[DFT (r2SCAN)] Ru2Al3 in I4/mmm, Y-for-Al substitution (Y_Al), lowest-energy inequivalent site, rich limits bounded by the elemental phases or spontaneous vacancy formation, competing compounds not considered (remark: not checked against measurements): solution energy (Ru-rich, Y from bulk Y) = 0.32 eV, solution energy (Al-rich, Y from bulk Y) = 1.60 eV
[binary-encounter-Bethe (BEB) theory on Hartree-Fock orbitals with an ωB97M-V threshold] gaseous SbMe2Ph, name: dimethyl(phenyl)antimony (remark: not checked against measurements): total electron-impact ionization cross section at 10 eV = 0.807 Å², total electron-impact ionization cross section at 12 eV = 2.25 Å², total electron-impact ionization cross section at 15 eV = 4.71 Å², total electron-impact ionization cross section at 20 eV = 9.72 Å², total electron-impact ionization cross section at 30 eV = 16.8 Å², total electron-impact ionization cross section at 50 eV = 22.3 Å²
[hybrid DFT (HSE06)] N on Si's site with added H near the interface of nitrided SiO2 on 4H-SiC(11-20), distance 2.3 Å from interface 1 into 4H-SiC (remark: one site in one model; a metastable level; this method missed its lab check): transition level above valence band of 4H-SiC (-1/-2) = 2.87 eV
[rev-vdW-DF2] Al(acac)(CH3)2 fragment (acac = acetylacetonate) on the Al/Ru-terminated RuAl(110) surface, acac: acetylacetonate: longest C-C bond length within the adsorbate = 1.51 Å, C-O bond length within the adsorbate = 1.41 Å, Al-O bond length within the adsorbate = 1.87 Å
[DD-r2SCAN] wurtzite GaN, Os-for-Ga substitution (Os_Ga), lowest-energy configuration for each charge state (remark: not checked against measurements): relaxation volume (charge +2, Fermi level at the valence band top) = 5.0 Å³, relaxation volume (charge +2, Fermi level at the conduction band bottom) = 17.1 Å³, slope of the formation energy with tensile biaxial strain in the (001) plane (charge +2, Fermi level at the valence band top) = -185 meV/%, slope of the formation energy with tensile strain under uniaxial stress along [100] (charge +2, Fermi level at the valence band top, minimum over orientations) = -69 meV/%, slope of the formation energy with tensile strain under uniaxial stress along [100] (charge +2, Fermi level at the valence band top, maximum over orientations) = -59 meV/%
[RPBE//r2SCAN+rVV10] (111) facet of CaF2, reaction Ca* + F* + Ga(NMe2)3(g) → Ca(NMe2)* + GaF(NMe2)2(g) at a top Ca atom (originally bonded to 7 F), periodic surface cell, 1.52 nm² in area (remark: not checked against measurements): reaction energy of the ligand's uptake = 1.75 eV
[optB88-vdW on rev-vdW-DF2 geometries] pristine (100) facet of Cu, ordered monolayer of the carboxylic acid C8H8O2 (R-COOH → RCOO* + ½ H2, R = benzyl) (remark: this kind of calculation missed its lab check): packing density with the lowest energy per molecule (out of 3.94, 4.51 and 5.26) = 3.94 molecules/nm²
[DLPNO-CCSD(T)/CBS//B3LYP-D4 plus ωB97M-V/SMD solvation] the aqueous reaction HF + C2H8O2Si2 (SMILES O[Si]1(O)C[SiH2]C1) → SiF(OH)2(CH2SiH2CH3), undissociated molecules at 1 mol/L in pure water, no explicit solvent (remark: checked against only a few measurements; the continuum hydrates HF too weakly): Gibbs energy of reaction at 25 °C = -191.0 kJ/mol
[harmonic transition-state theory on r2SCAN+rVV10//rev-vdW-DF2] reaction RuF* → Ru* + F* on Ru/Si-terminated CsCl-type RuSi(110) precovered with 4.1 F per nm², slab area 0.97 × 10⁻¹⁴ cm² per cell (remark: the same calculation in rev-vdW-DF2 missed its lab check on clean surfaces' barriers; the surface itself rearranges): log10 of the forward rate constant in s⁻¹ (200 °C) = 1.5, log10 of the forward rate constant in s⁻¹ (300 °C) = 3.4, log10 of the forward rate constant in s⁻¹ (400 °C) = 4.7, log10 of the backward rate constant in s⁻¹ (300 °C, per site at unit coverages) = 7.1
[HSE06 on r2SCAN geometries] monolayer of MoS2, then modified (S replaced by O: 8.6 per nm²), recoil ejection of Mo from the surface, kick along the outward normal to the Mo atom, which has 3 Mo-S and 3 Mo-O bonds to the surface and lies 1.63 Å below the highest atom, 1.40 nm² cell at 0 K (remark: not checked against measurements): frozen-atom removal energy (to take neutral Mo far away with every atom frozen) = 13.77 eV
[r2SCAN+rVV10] α-cristobalite SiO2(101) with 4.9 single silanols per nm², band of the O-H stretch of weakly hydrogen-bonded OH bonded to Si (the lower in wavenumber of 2 such; one mode per cell) at the reacting site before the step O-SiMe3* + AlMe2(OiPr) → O-AlMe(OiPr)* + SiMe4 (earlier: SiMe3(NMe2) binds at O-H and loses NMe2 as HNMe2), 1.6 nm² cell: mean length of the stretching bonds = 0.968 Å, Cartesian force constant between the bond's two atoms (along the bond) = 47.1 eV/Å², hydrogen-bond length from H to O = 2.30 Å
[r2SCAN+rVV10] Si(100)-(2×1) surface made up of H–Si–Si–OH dimers with all OH groups on one side of the row, band of the twist of CH2 bonded to C and N (the higher in wavenumber of 2 such; 2 modes per cell) at the reacting site after the step O-H* + Hf(NEtMe)4 → O-Hf(NEtMe)3* + HNEtMe, computational cell 1.2 nm² in area (remark: not checked against measurements; the product may have lower forms): infrared intensity (per cell, field normal to the surface) = 6.7 km/mol
[rev-vdW-DF2//r2SCAN+rVV10] AlEt3 adsorbed on bare In0.5Ga0.5As(110), intact molecule, surface coverage 0.69 nm^-2 (remark: the same calculation in r2SCAN+rVV10 missed its lab check; the alloy is an ordered stand-in; counts from the monomer, though the vapour can be largely dimers): adsorption energy (negative if bound) = -1.24 eV
[LAK on r2SCAN geometries] amorphous multicomponent oxide with In, Ga and Zn cations in a mole ratio of 5:1:6, O atom (neighbours Zn at 1.88 Å (which has 3 O), In at 2.06 Å (4 O), In at 2.12 Å (5 O); 2.43 Å from the defect) at an O vacancy (charge +2; the missing O was bonded to 3 In and 1 Ga; nearest metals In at 2.4 Å, In at 2.5 Å, Ga at 2.6 Å, In at 2.8 Å and Zn at 3.4 Å) (remark: such values missed their lab check; a learned potential made the glass): quadrupole coupling C_Q of ¹⁷O = 4.15 MHz, field-gradient asymmetry η = 0.11
[TASK on r2SCAN+rVV10 geometries] a shorted capacitor of polar (Pca21) Hf0.5Zr0.5O2 (001) between O-ended IrO2(100) electrodes, 8 cation planes thick, ordered alloy, rutile IrO2 strained to fit the film, abrupt single-domain model, polarization counted from cubic fluorite, with 1/2 N added for each outermost cation at its top interface, polarized toward the top interface (remark: not checked against measurements): out-of-plane electric field in the film (negative if it opposes the polarization) = -5.0 MV/cm
[RPBE on r2SCAN geometries] Ti5Si3 in P6_3/mcm, V dissolved, chemical potentials bounded by the elemental phases or spontaneous vacancy formation, competing compounds not considered (remark: the same calculation in r2SCAN missed its lab check): equilibrium activation energy of diffusion by Ti vacancies, from its most stable site (Ti-rich) = 5.53 eV, equilibrium activation energy of diffusion by Ti vacancies, from its most stable site (Si-rich) = 4.33 eV
[transition-state theory with Eckart tunneling on PBE0-D3(BJ)//ωB97X-D3(BJ)] gas-phase reaction of SiH(N(CH3)2)3 and SiH2Cl2 yielding SiHCl(N(CH3)2)2 and SiH2ClN(CH3)2 (remark: not checked against measurements; part of the path wasn't followed, so the barrier may be higher): log10 of the rate constant in cm³ molecule⁻¹ s⁻¹ (100 °C, high-pressure limit) = -21.8, log10 of the rate constant in cm³ molecule⁻¹ s⁻¹ (200 °C, high-pressure limit) = -20.6, log10 of the rate constant in cm³ molecule⁻¹ s⁻¹ (300 °C, high-pressure limit) = -19.8, log10 of the rate constant in cm³ molecule⁻¹ s⁻¹ (400 °C, high-pressure limit) = -19.2
[DFT (r2SCAN)] amorphous GaZnO_x (Ga/Zn = 5/1), Ga atom (bonded to 4 O; to 5 O without the defect; 2.54 Å from the defect) at interstitial H (charge -1; as a hydroxyl; nearest metals Ga at 2.4 Å, Ga at 2.5 Å, Ga at 2.6 Å, Ga at 3.1 Å and Ga at 3.2 Å) (remark: such values missed their lab check; a learned potential made the glass; metals trap two of the electrons; includes a lasting rearrangement of the glass): quadrupole coupling C_Q of ⁷¹Ga = 25.0 MHz, field-gradient asymmetry η = 0.43
[HSE06 ΔSCF on r2SCAN+rVV10 geometries] fluorinated wurtzite ZnO(10-10) (F coverage 11.9 nm⁻²), Al atom (in C2H6Al; bonded to 2 C, and to F and O of the surface) of reacted AlMe2Cl (split into C2H6Al (on F, O and Zn) and Cl (on Zn)), coverage 0.75 × 10¹⁴ cm⁻² (remark: its lab check passed, but had no case like this; the surface is metastable, as it has a lower form; its calibration, in a metal, may not carry over; other products may be lower): core-level Al 2p3/2 binding energy (from the vacuum level of the adsorbate-free surface, calibrated to one measured line) = 80.05 eV
[HSE06 on r2SCAN+rVV10 geometries] polar orthorhombic (Pca21) ZrO2 with In on 6.25% of the cation sites and compensating vacancies on 1.56% of the O sites, clamped to the polar phase's (111) plane at -2% biaxial strain, in its own lowest orientation, one quasi-random Zr30In2O63 cell (remark: not checked against measurements): highest filled level relative to the polar Pca21 film's (aligned at the anions) = 0.00 eV, lowest empty level relative to the polar Pca21 film's (aligned at the anions) = -0.01 eV
[DFT (LDA)] B1-phase Zn0.67Mg0.33O with Hf occupying 4.17% of the cation sites and 4.17% of the cation sites vacant for charge compensation, cell and ions relaxed to zero stress, single Zn28Mg16Hf2O48 SQS cell (remark: not checked against measurements): lattice constant a = 4.213 Å
[r2SCAN molecular dynamics] freestanding 1L h-BN, one impact of a neutral 35 eV Ar atom, incident along the normal, aimed at a point 0.1 Å from the middle of the widest gap between the top atoms, on a line that passes 1.35 Å from N at the top and 1.38 Å from B at the top, slab at 0 K, depths below the host's highest atom, negative above it (remark: one trajectory, not a mean): distance from the projectile to its nearest atom (at 1 fs) = 3.49 Å, distance from the projectile to its nearest atom (at 6 fs) = 2.90 Å, distance from the projectile to its nearest atom (at 11.1 fs) = 2.36 Å, distance from the projectile to its nearest atom (at 16.6 fs) = 1.93 Å, distance from the projectile to its nearest atom (at 19.2 fs) = 1.81 Å, distance from the projectile to its nearest atom (at 26.3 fs) = 1.72 Å
[r2SCAN ΔSCF] amorphous multicomponent oxide with In, Ga and Zn cations in a mole ratio of 2:1:3, O atom (neighbours Zn at 1.97 Å (which has 4 O), In at 2.14 Å (5 O), Zn at 2.20 Å (4 O), In at 2.29 Å (6 O)), defect-free, melt-quenched sample 4 (remark: not checked against measurements; a learned potential made the glass): core-level O 1s binding-energy shift (relative to its element's mean in the defect-free film) = -0.47 eV
[transition-state theory on PBEsol with r2SCAN+rVV10's prefactor] Co/Re(2 ML)/Ru(0001) (single adatom, pseudomorphic film) (remark: not checked against measurements; the added element's arrangement is assumed): rate per path of hopping in the easiest direction (25 °C) = 2.7e+06 s⁻¹, rate per path of hopping in the easiest direction (100 °C) = 4.3e+07 s⁻¹, rate per path of hopping in the easiest direction (250 °C) = 1e+09 s⁻¹, rate per path of hopping in the easiest direction (400 °C) = 5.9e+09 s⁻¹
[PBEsol on r2SCAN+rVV10 geometries] freestanding (001)-oriented Hf0.5Zr0.5O2 thin film 6 cation layers thick, cut from the ferroelectric orthorhombic Pca2_1 phase, polar axis ∥ c, Hf–Zr alternating planes, 1×2 cell, 2(OH⁻ on +P face + H⁺ on −P face), 1 Ba on Hf and 1 V_O per 53 Å² cell, dopants at the −P surface, in its outermost cation layer (remark: the same calculation in r2SCAN+rVV10 missed its lab check; includes a rearrangement of a face with the dopants in the middle): segregation energy from the film's middle (negative if favorable) = -2.303 eV per Ba
[DFT (r2SCAN)] amorphous In-Ga-Zn oxide (In:Ga:Zn = 1:1:2), O atom (bonded to 1 In and 3 Zn at 1.91 to 2.19 Å), defect-free, quenched sample 8 (remark: such values missed their lab check; a learned potential made the glass): quadrupole coupling C_Q of ¹⁷O = 1.18 MHz, field-gradient asymmetry η = 0.19
[LAK on r2SCAN geometries] amorphous GaZnO_x (Ga/Zn = 2/1), Ga atom (bonded to 5 O; 3.65 Å from the defect) at an O vacancy holding one H (charge +1; as H on metal; the missing O was bonded to 3 Ga; nearest metals Ga at 1.8 Å, Ga at 1.9 Å, Ga at 2.8 Å, Ga at 3.5 Å and Ga at 3.7 Å) (remark: such values missed their lab check; a learned potential made the glass; includes a lasting rearrangement of the glass; the sign means little, as η is near 1): quadrupole coupling C_Q of ⁷¹Ga = -16.9 MHz
[DD-RSH-CAM] Pb2ZrTiO6 in R3m, Ag-for-Zr substitution (Ag_Zr) (remark: less sure for a partly filled d or f shell; a charge may not be stable): transition level above valence band (+4/+3) = 0.25 eV, transition level below conduction band (+4/+3) = 4.16 eV
[PBEsol on r2SCAN geometries] P atom occupying an Zr site in amorphous Zr41Si11N48, sample mean, one value per site (remark: not checked against measurements; a learned potential made the glass): substitution energy (against bulk P and bulk Zr) = 3.53 eV
[binary-encounter-Bethe (BEB) theory on G0W0 levels//ωB97X-D3(BJ)] gaseous Zn(NCO), name: (isocyanato)zinc (remark: not checked against measurements): total electron-impact ionization cross section at 10 eV = 0.0792 Å², total electron-impact ionization cross section at 12 eV = 0.482 Å², total electron-impact ionization cross section at 15 eV = 1.21 Å², total electron-impact ionization cross section at 20 eV = 2.68 Å², total electron-impact ionization cross section at 30 eV = 4.92 Å², total electron-impact ionization cross section at 50 eV = 7.04 Å²
[RPBE on r2SCAN geometries] Pt atom occupying an Cu site in amorphous Cu50Zr50, sample mean, one value per site (remark: the same calculation in r2SCAN missed its lab check; a learned potential made the glass; some hops end in hardly any well; sites were chosen for an easy hop of the host's atom): activation energy of the vacancy hop relative to Cu's own (barrier difference less binding) = 0.08 eV
[hybrid DFT (HSE06)] sapphire (Al2O3), Y-O pair (Y_Al–O_i), charge +2, spin 1, about C1 symmetry, nucleus: O with 4 Al at 1.87 to 1.99 Å, 2.48 Å from the atom with the most spin: principal ¹⁷O hyperfine value (smallest in size) = 0.90 MHz, principal ¹⁷O hyperfine value (middle in size) = 0.98 MHz, principal ¹⁷O hyperfine value (largest in size) = -15.9 MHz, core-polarization part of the isotropic ¹⁷O hyperfine coupling = 4.58 MHz